trigonal V2SnSrO8 (P-3m1), -4.5% equibiaxial strain in (11-20)
functional: r2SCAN meta-GGA
strain perpendicular to the (11-20) plane: 4.046 %

tetragonal Au2Ni4MnMgN2 (I4/mmm)
functional: PBEsol+DMFT
remark: not the ground state
max. long-lived d moment (PM state): 3.445 μ_B
maximum instantaneous local moment of a d shell: 3.622 μ_B